DFT results

- CaZnPH in R-3m, no. 166: MACE-MPA-0+D3(BJ) (machine-learned potential) lowest optical phonon at the zone centre (negative if imaginary) 101.5 cm⁻¹
- CoAu2AgIn in P3m1, no. 156: MACE-MPA-0 (machine-learned potential) lowest optical phonon at the zone centre (negative if imaginary) 53.52 cm⁻¹